Q: What does r²SCAN give for CaScAlSiO6 [C2]?
A: The mean electron mass is 4.90 m_e.

Q: What does r²SCAN give for Na3Sc3ZrSe8 [R-3m]?
A: The mean electron mass is 0.89 m_e.

Q: What does r²SCAN give for Sr8Ga16S31 [P1]?
A: The mean electron mass is 3.40 m_e.

Task: estimate the r²SCAN result for Sr2AcNpN4 [P2/m].
Answer: mean electron mass 0.67 m_e

Task: estimate the r²SCAN+rVV10 result for Rb2Ag2ZrSe4 [C222].
Answer: mean electron mass 0.42 m_e

Q: What does r²SCAN+U give for NiMnV2O7 [C2]?
A: The mean electron mass is 4.20 m_e.

Task: estimate the r²SCAN result for Li2Ba6Pb3(P4O13)2(P2O7)2 [P-1].
Answer: mean electron mass 1.80 m_e

Task: estimate the r²SCAN+rVV10 result for Y2OBr3 [C2/m].
Answer: mean electron mass 1.40 m_e

Task: estimate the r²SCAN+rVV10 result for C13H8N2O5 [Fdd2].
Answer: mean electron mass 3.30 m_e

Task: estimate the r²SCAN+rVV10 result for C6H6I2N2O [P-1].
Answer: mean electron mass 3.90 m_e

Q: What does r²SCAN+rVV10 give for RbAgBaBr4 [P21/m]?
A: The mean electron mass is 0.40 m_e.

Q: What does r²SCAN+U+rVV10 give for C7H10CoN2O11 [P-1]?
A: The mean electron mass is 28.00 m_e.

Task: estimate the r²SCAN result for InGaHfF6 [C2].
Answer: mean electron mass 1.60 m_e

Task: estimate the r²SCAN result for Sr2NpN3 [Cmc21].
Answer: mean electron mass 3.20 m_e

Q: What does r²SCAN+rVV10 give for TlSb3S5 [P21/c]?
A: The mean electron mass is 0.99 m_e.

Q: What does HSE06 with spin–orbit coupling give for BiSbTe3 [P2/m]?
A: The mean electron mass is 0.15 m_e.